First-principles data

ωB97M-V/SMD//B3LYP-D4 gives the aqueous reaction H2O2 + GeH2(SiH3)2 → H2O + GeH2(SiH3)(OSiH3) (undissociated molecules at 1 mol/L in pure water, no explicit solvent) (remark: checked against only a few measurements) a G(products) − G(reactants) at 25 °C of -418.4 kJ/mol and a reaction electronic energy of -433.1 kJ/mol. HSE06 predicts that polar o-ZrO₂ co-doped with cation-site Gd (6.25%) and anion-site F (3.12%) (zero stress, single Zr₃₀Gd₂O₆₂F₂ SQS, single domain, axis 1 ∥ long axis, axis 3 ∥ P (fluorite reference)) (remark: not checked against measurements) has a piezoelectric modulus d33 of -1.6 pm/V, a piezoelectric modulus d31 of -4.5 pm/V, a piezoelectric modulus d32 of -2.2 pm/V, a piezoelectric modulus d15 of -4.2 pm/V, a piezoelectric modulus d24 of 8.0 pm/V and a d33,f (clamped film, along c) of -3.45 pm/V. scalar-relativistic r2SCAN gives a neutral Si atom interacting with a neutral Ge atom in vacuum (best candidate found for the electronic ground state) a highest occupied molecular orbital energy at a separation of 0.2 Å of -4.15 eV, a highest occupied molecular orbital energy at a separation of 0.25 Å of -3.54 eV, a highest occupied molecular orbital energy at a separation of 0.3 Å of -3.03 eV, a highest occupied molecular orbital energy at a separation of 0.35 Å of -2.43 eV, a highest occupied molecular orbital energy at a separation of 0.4 Å of -2.62 eV and a highest occupied molecular orbital energy at a separation of 0.45 Å of -3.23 eV. PBE0-D3(BJ)//ωB97X-D3(BJ) predicts that the production of SiH₃⁻ plus As(SiH₃)₂ by dissociative attachment of a free electron to vapor-phase As(SiH₃)₃ (remark: not checked against measurements) has a 0 K thermochemical limit for the reaction of 1.53 eV.